Simulation summary

- Rh2Sn3 [P63/mmc], (11-20) surface, 6.3 Å film: PBEsol work function 4.60 eV
- Sc₃Rh₄Zn(101̄0) surface [R3̄m, no. 166], 6.4 Å thick layer: r²SCAN+SOC work function 3.80 eV
- In3AlSb4 [C2/m], (100) surface, 7.0 Å film: PBEsol (remark: doubtful) work function 4.12 eV
- MgLaYAl, slab model of the (110) surface, ca. 8 Å thick, outermost lanthanum exchanged for cerium: PBEsol work function 3.53 eV
- Co₄Ni(001) surface [Immm, no. 71], 6.1 Å thick layer: GAM work function 4.22 eV
- Y4HfN5 [I4/m], (110) surface, 10.7 Å film: PBEsol work function 1.55 eV
- HfS [I41md], (110) surface, 11.9 Å film: LDA work function 3.28 eV
- ZrIrCuAl(110) surface [F4̄3m, no. 216], 4.4 Å thick layer: PBEsol work function 3.85 eV
- SrCu₂As₂(100) surface [P4/nmm, no. 129], 6.4 Å thick layer: r²SCAN work function 4.11 eV
- YIrSi(010) surface [Pnma, no. 62], 8.4 Å thick layer: TASK work function 3.21 eV
- Co₇Pt₃(100) surface [C2/m, no. 12], 12.8 Å thick layer: PBEsol work function 4.79 eV
- Ti6NiAs2, (10-10) film, about 12 Å thick (on the ordered crystal's own axes), with Nb for the outermost Ti: r²SCAN work function 4.26 eV
- YSc₂Cu, slab model of the (110) surface, ca. 8 Å thick, in the ordered crystal's own setting: optB88-vdW work function 2.57 eV
- Sn5HgSe6 [C2/m], (010) surface, 18.8 Å film: PBEsol work function 4.42 eV
- Sc₂SbS(112̄0) surface [R3m, no. 160], 3.7 Å thick layer: LDA work function 4.28 eV
- Hf5N4 [I4/m], (100) surface, 7.1 Å film: PBEsol work function 2.81 eV
- In₃Ga₂Sn₂(100) surface [C2/m, no. 12], 10.2 Å thick layer: MS0 work function 4.00 eV
- Zr₅NO₂, slab model of the (110) surface, thickness: approx. 10 Å, indexing: ordered cell, substitution: S for outermost O: r²SCAN work function 3.29 eV
- Pd₃Ni(100) surface [I4/mmm, no. 139], 3.8 Å thick layer: PBEsol+SOC work function 5.08 eV
- Pd₃Se₂(100) surface [Cmcm, no. 63], 7.1 Å thick layer: PBEsol work function 4.93 eV
- FeCuAl(100) surface [P4/nmm, no. 129], 7.3 Å thick layer: rVV10 work function 4.22 eV
- Sc₃Cu₄Si₂(101̄0) surface [P6̄2m, no. 189], 21.9 Å thick layer: vdW-DF2 work function 3.83 eV
- TiNbWAl [F-43m], (110) surface, 11.2 Å film: r²SCAN work function 4.56 eV
- Nb₂Cu₃Al(101̄0) surface [P6₃/mmc, no. 194], 4.3 Å thick layer: PBEsol work function 4.05 eV